{"formula": "clean AlN(10-10)", "case": "C atom (in C6H14N; bonded to H, N and 2 C; one of 2 alike) of the adsorbed product of the step SiH3(NiPr2) → SiH3* + NiPr2*, coverage 1.08 per nm²", "xc": "HSE06 ΔSCF on r²SCAN+rVV10 geometries", "remark": "not checked against measurements; the product may have lower forms", "core-level C 1s binding-energy shift (relative to C bonded to H, N and 2 C in gaseous SiH3(NiPr2)) [eV]": -0.75}
{"formula": "an extra Sb atom in amorphous La2O3", "case": "charge -1, mean over cells' lowest sites", "xc": "r2SCAN meta-GGA", "remark": "this method missed its lab check; a learned potential made the glass", "dNN of Sb [Å]": 2.14}
{"formula": "Si(100)-(2×1) with the dangling bond of each dimer atom saturated by H", "case": "band of the Si-H stretch of SiH bonded to three Si (6 modes per cell) at the reacting site before the step Si-H* + Ru(EtCp)(dmpd) → Si-Ru(EtCp)* + Hdmpd (dmpd = 2,4-dimethylpentadienyl), 1.2 nm² cell", "xc": "DFT (PBEsol)", "harmonic band position averaged over modes with intensities as weights [cm-1]": 2097}
{"formula": "single Mg_Si substitution 2.7 Å below the Si-terminated (10-11) surface of hexagonal MoSi2", "xc": "rev-vdW-DF2", "remark": "this method missed its lab check on pure metals", "substitution energy of Mg for Si relative to bulk Mg and bulk Si [eV]": 1.14, "E_segr from a like site at 4.5 Å depth to this site (negative if exothermic) [eV]": -0.12}
{"formula": "reaction Ir(C2H4)2Cp(g) + 15/7 AlH(CH3)2(g) → IrAl(s) + 8/7 AlCp(g) + 2 C2H4(g) + 25/7 CH4(g)", "xc": "RPBE//rev-vdW-DF2", "remark": "this method missed its lab check, putting depositions too far uphill", "reaction energy from total electronic energies [eV]": -4.31, "ΔG_rxn (200 °C, each gas at 1 bar) [eV]": -5.94, "ΔG_rxn (300 °C, each gas at 1 bar) [eV]": -6.30, "ΔG_rxn (400 °C, each gas at 1 bar) [eV]": -6.65}
{"formula": "the aqueous oxidation of the Ge-H bond of Ge(GeH3)(SiH3)2-H (a cluster model of SiGe) by peracetic acid", "case": "3 further explicit waters, etchant at 1 mol/L, one-step oxidation", "xc": "LC-ωPBE-D3(BJ)/SMD//B3LYP-D4", "remark": "this method missed its lab check; the change with temperature is unreliable; B3LYP-D4 and ωB97M-V disagree, so the saddle may be misplaced; ωB97M-V's barriers for Ge and SiGe are far above those from measured etch rates", "base-10 logarithm of the per-bond Eyring rate in s⁻¹ at 80 °C and an etchant concentration of 1 mol L⁻¹": -8.8}
{"formula": "amorphous indium-zinc oxide (2:1 In:Zn)", "case": "O atom (bonded to 2 In and 2 Zn; 3.05 Å from the defect) at interstitial H (charge -1; as H on metal; nearest metals In at 1.9 Å, In at 1.9 Å, In at 2.5 Å, In at 3.1 Å and In at 3.4 Å)", "xc": "r2SCAN meta-GGA", "remark": "not checked against measurements; a learned potential made the glass; the structure isn't a minimum in HSE06; usually not the lowest form at this charge; includes a lasting rearrangement of the glass; without the cell's charged background, about 0.2 eV higher per unit of positive charge; with the core hole its sign may differ", "O 1s binding energy shift in the initial-state approximation, relative to the O mean in the pristine film [eV]": 0.47, "initial-state O 1s core-level binding energy shift relative to the same atom in the defect-free structure [eV]": -0.16}
{"formula": "*SiF3CH3 → *SiF2CH3 + *F on the Si/Ti-terminated Ti5Si3(0001) facet", "xc": "r²SCAN+rVV10//rev-vdW-DF2", "remark": "not checked against measurements; run without spin, with rev-vdW-DF2's change with spin added; the program warned about an electronic state", "reaction energy for separately adsorbed reactants and products [eV]": -1.56}
{"formula": "Ti on a grain-boundary Al site in L12 Al3Sc (Σ11 symmetric tilt, plane (113), axis [1-10])", "case": "substituting for Al 3.8 Å from the boundary plane, one solute atom per 1.11 nm²", "xc": "r2SCAN meta-GGA", "remark": "not checked against measurements", "bulk-to-segregation-site energy difference for the solute, substitutional in bulk Al3Sc as reference (negative = exothermic segregation) [eV]": -0.11}
{"formula": "PtSSe-on-ZrS2 bilayer with the PtSSe layer ordered Se-Pt-S upward, in the intermediate stacking midway between AbC AbC and AbC BcA", "case": "sites lettered from the bottom, anions in capitals, strained to a common lattice", "xc": "HSE06-D3(BJ) on r²SCAN+rVV10 geometries", "remark": "not checked against measurements", "electrostatic potential jump from the vacuum below to the vacuum above [mV]": -735.1}
{"formula": "β-Ga2O3", "sg": "C2/m", "case": "Be on Ga's site next to Hf on Ga's site, charge +1, spin 1/2, on the Ga site with 4 O at a mean 1.84 Å and the Ga site with 6 O at a mean 2.00 Å, about C1 symmetry, nucleus: O with 1 Be at 1.61 Å and 2 Ga at 1.83 to 1.95 Å, 2.67 Å from the atom with the most spin", "xc": "PBEsol on HSE06 geometries", "¹⁷O Fermi contact term [MHz]": -3.15, "anisotropic part b of the ¹⁷O hyperfine interaction (A∥ = a_iso + 2b) [MHz]": -10.1, "oxygen-17 quadrupole coupling constant (QCC) [MHz]": 4.63, "integrated spin magnetization in the atom's Voronoi volume [electrons]": 0.064}
{"formula": "a 3-atom Sb cluster on Rh(111)", "case": "lowest form found, unreacted with the surface", "xc": "RPBE", "remark": "the same calculation in r2SCAN+rVV10 missed its lab check", "Eb = [n E_adatom/slab − E_cluster/slab − (n − 1) E_slab]/n [eV]": -0.03, "detachment energy of one atom to an isolated adatom [eV]": -0.07, "energy released per atom on forming the adsorbed cluster from free gas-phase atoms (positive if exothermic) [eV]": 3.95}